Calculated properties

transition-state theory on r2SCAN+rVV10 run on hydroxylated α-cristobalite SiO₂(101) with 4.9 single silanols per nm², reaction O-H* + HfCp(NMe2)3 → O-Hf(NMe2)3* + CpH (first ligand exchange), 1.63 nm² cell (remark: this method missed its lab check on barriers; a higher saddle may lie on the way) finished: log10 of the rate constant of crossing the barrier in s⁻¹ (from the adsorbed state, 100 °C) = 3.2, log10 of the rate constant of crossing the barrier in s⁻¹ (from the adsorbed state, 200 °C) = 5.3, log10 of the rate constant of crossing the barrier in s⁻¹ (from the adsorbed state, 300 °C) = 6.6, log10 of the rate constant of crossing the barrier in s⁻¹ (from the adsorbed state, 400 °C) = 7.6
transition-state theory on r2SCAN+rVV10 run on clean (001) surface of silicon with 2×1 periodicity, reaction Ge (adatom) + Si (top layer) → Ge (top layer) + Si (adatom) (an adatom's exchange into the top layer), 2.36 nm² cell (remark: not checked against measurements; a bare dimer is flat rather than buckled in some state; a structure isn't fully relaxed; its electronic state is in doubt; the path was followed in a higher electronic state) finished: log10 of the rate constant of crossing the barrier in s⁻¹ (400 °C) = 6.1, log10 of the rate constant of crossing the barrier in s⁻¹ (600 °C) = 7.6, log10 of the rate constant of crossing the barrier in s⁻¹ (800 °C) = 8.6, log10 of the rate constant of crossing the barrier in s⁻¹ (1000 °C) = 9.2
transition-state theory on HSE06-D3(BJ)//r2SCAN+rVV10 run on clean Si(001)-(2×1) with a subsurface Sn atom under the reaction site, reaction SiH3CH3(g) → SiH2CH3* + H* (dissociative adsorption) at the two atoms of one dimer (bare Si and bare Si), 2.36 nm² cell (remark: r2SCAN+rVV10 missed its lab check on barriers) finished: log10 of the rate constant of crossing the barrier in s⁻¹ (from the adsorbed state, 800 °C) = 10.6, log10 of the rate constant of crossing the barrier in s⁻¹ (from the adsorbed state, 1000 °C) = 10.9
transition-state theory on HSE06-D3(BJ)//r2SCAN+rVV10 run on otherwise clean InP(110) surface, reaction C2H5* → H* + C2H4(g) (β-hydride elimination; the group's β H atom goes to a surface P atom that is bonded to its site) at two bonded surface atoms (In-C2H5 and bare P), 1.47 nm² cell (remark: not checked against measurements; the reference surface relaxed to a lower form) finished: log10 of the rate constant of crossing the barrier in s⁻¹ (400 °C) = 5.5, log10 of the rate constant of crossing the barrier in s⁻¹ (550 °C) = 6.8, log10 of the rate constant of crossing the barrier in s⁻¹ (700 °C) = 7.8
transition-state theory on RPBE//r2SCAN+rVV10 run on clean monoclinic HfO₂(1̄11), reaction MoCl5 → MoCl4* + Cl* (dissociative adsorption), 1.31 nm² cell (remark: r2SCAN+rVV10 missed its lab check on barriers) finished: log10 of the rate constant of crossing the barrier in s⁻¹ (from the adsorbed state, 100 °C) = 9.0, log10 of the rate constant of crossing the barrier in s⁻¹ (from the adsorbed state, 200 °C) = 9.7, log10 of the rate constant of crossing the barrier in s⁻¹ (from the adsorbed state, 300 °C) = 10.2, log10 of the rate constant of crossing the barrier in s⁻¹ (from the adsorbed state, 400 °C) = 10.5
transition-state theory on rev-vdW-DF2//r2SCAN+rVV10 run on hydroxylated α-Al₂O₃(0001) surface (15.3 bridging OH nm⁻²), reaction O-H* + O-ZnEt* → (O)2Zn* + C2H6 (later ligand exchange; following O-H* + ZnEt2 → O-ZnEt* + C2H6; the grafted Zn is bonded to one O and two OH of the surface), 1.37 nm² cell (remark: r2SCAN+rVV10 missed its lab check on barriers) finished: log10 of the rate constant of crossing the barrier in s⁻¹ (100 °C) = -5.7, log10 of the rate constant of crossing the barrier in s⁻¹ (200 °C) = -1.8, log10 of the rate constant of crossing the barrier in s⁻¹ (300 °C) = 0.7, log10 of the rate constant of crossing the barrier in s⁻¹ (400 °C) = 2.5
transition-state theory on RPBE//r2SCAN+rVV10 run on H-terminated Ge(001)-(2×1), reaction H* + H* → H2(g) (recombinative desorption) at the two atoms of one dimer (Ge-H and Sn-H), 2.56 nm² cell (remark: r2SCAN+rVV10 missed its lab check on barriers; a higher saddle may lie on the way; the surface rearranged as it relaxed) finished: log10 of the rate constant of crossing the barrier in s⁻¹ (300 °C) = 0.0, log10 of the rate constant of crossing the barrier in s⁻¹ (400 °C) = 2.0, log10 of the rate constant of crossing the barrier in s⁻¹ (500 °C) = 3.5
transition-state theory on r2SCAN+rVV10 run on NH₂/NH-terminated β-Si₃N₄(0001) (6.0 NH₂ nm⁻², 6.0 NH nm⁻²), reaction N-SiH3* + NH3 + NH3 → N-SiH2(NH2)* + H2 + NH3 (co-reactant's ligand exchange; following N-H* + SiH3(NiPr2) → N-SiH3* + HNiPr2; the grafted Si is bonded to one NH of the surface), 1.50 nm² cell (remark: this method missed its lab check on barriers) finished: log10 of the rate constant of crossing the barrier in s⁻¹ (from the adsorbed state, 100 °C) = -4.3, log10 of the rate constant of crossing the barrier in s⁻¹ (from the adsorbed state, 200 °C) = -1.6, log10 of the rate constant of crossing the barrier in s⁻¹ (from the adsorbed state, 300 °C) = 0.2, log10 of the rate constant of crossing the barrier in s⁻¹ (from the adsorbed state, 400 °C) = 1.4
transition-state theory on rev-vdW-DF2//r2SCAN+rVV10 run on slab of Ge(111) whose top-layer atoms are each capped with one H, etch step (*Ge)3GeH + H2O(g) + NH3(g) → (*Ge)3Ge(OH) + H2(g) + NH3(g) (H2O replacing H, with NH3 as the proton's relay), 1.25 nm² cell (remark: r2SCAN+rVV10 missed its lab check on barriers) finished: log10 of the rate constant of crossing the barrier in s⁻¹ (from the adsorbed state, 25 °C) = -8.5, log10 of the rate constant of crossing the barrier in s⁻¹ (from the adsorbed state, 250 °C) = -0.5, log10 of the rate constant of crossing the barrier in s⁻¹ (from the adsorbed state, 600 °C) = 3.8
transition-state theory on RPBE//r2SCAN+rVV10 run on a-InGaZnO₄ with 6.9 OH/nm², reaction O-SnMe(NMe2)2* + H2O → O-SnMe(NMe2)(OH)* + HNMe2 (co-reactant's ligand exchange; following O-H* + SnMe(NMe2)3 → O-SnMe(NMe2)2* + HNMe2; the grafted Sn is bonded to two O of the surface), 1.16 nm² cell (remark: r2SCAN+rVV10 missed its lab check on barriers; a higher saddle may lie on the way; one patch of a glass that a learned potential made) finished: log10 of the rate constant of crossing the barrier in s⁻¹ (from the adsorbed state, 400 °C) = 9.4
transition-state theory on RPBE//r2SCAN+rVV10 run on unpassivated Ir(111) surface, reaction Cl* + SiMe3* → SiMe3Cl (ligand's removal by a reducing agent's fragment; following SiMe3Cl → SiMe3* + Cl*; the grafted Si is bonded to one Ir of the surface), 1.02 nm² cell (remark: not checked against measurements) finished: log10 of the rate constant of crossing the barrier in s⁻¹ (100 °C) = -3.0, log10 of the rate constant of crossing the barrier in s⁻¹ (200 °C) = 0.3, log10 of the rate constant of crossing the barrier in s⁻¹ (300 °C) = 2.5, log10 of the rate constant of crossing the barrier in s⁻¹ (400 °C) = 4.0
transition-state theory on HSE06-D3(BJ)//r2SCAN+rVV10 with a CCSD(T) cluster correction run on otherwise H-passivated Si(001)-2×1 surface, reaction C2H4(g) → C2H4* (addition to dangling bonds; one C atom bonds to each site) at the two atoms of one dimer (bare Si and bare Si), 2.36 nm² cell (remark: r2SCAN+rVV10 missed its lab check on barriers) finished: log10 of the rate constant of crossing the barrier in s⁻¹ (from the adsorbed state, 800 °C) = 11.6, log10 of the rate constant of crossing the barrier in s⁻¹ (from the adsorbed state, 1000 °C) = 11.7